Task: estimate the py-sc-fermi, on r²SCAN's energies with HSE06's band edges result for MgSiO3 post-perovskite in Cmcm (remark: or less).
Answer: log10 of the free electrons per cm³ at 300 K 0.00